Simulation summary

At the rev-vdW-DF2//r2SCAN+rVV10 level, the etch step *Sr + *OH + HF(g) → *Sr-F + H2O(g) (HF turning OH into H2O, with its F going to Sr) on hydroxylated tetragonal SrTiO3(001), SrO-ended, with 3.3 OH that bridge two Sr and 3.3 lattice OH per nm² (A = 1.21 nm² per surface cell) (remark: not checked against measurements; the surface is metastable, as it has a lower form) shows a ΔE (separated reactants → separated products) of -0.09 eV, a minimum ΔE_rxn over the sites sampled (separated reactants → separated products) of -0.75 eV and a ΔE_rxn (separated reactants → adsorbed products, before desorption) of -1.31 eV. According to LAK on r2SCAN geometries, a Ga atom (neighbours O at 1.85, 1.90, 1.97 and 2.02 Å; H at 1.72 Å; nearest metal Ga at 2.88 Å; 1.72 Å from the defect) at interstitial H (charge -1; as H on metal; nearest metals Ga at 1.7 Å, In at 2.0 Å, In at 2.7 Å, Ga at 3.1 Å and Ga at 3.1 Å) in amorphous InGaZnO4 generated with a cooling rate of 270 K/ps (remark: such values missed their lab check; a learned potential made the glass; usually not the lowest form at this charge) has a ⁷¹Ga C_Q of 6.2 MHz and a η (EFG) of 0.54.